DFT results

At the DFT-PBEsol level, the band of the Si-H stretch of SiH3 bonded to O (the higher in wavenumber of 2 such; 2 modes per cell) at the reacting site after the step O-H* + SiH3(NiPr2) → O-SiH3* + HNiPr2 on amorphous SiO$_2$ with 4.1 OH/nm² (1.5 nm² per periodic cell) (remark: not checked against measurements; one small patch, and a learned potential made the glass; the product may have lower forms) shows an integrated IR absorption intensity per cell, polarised along the surface normal of 48 km/mol.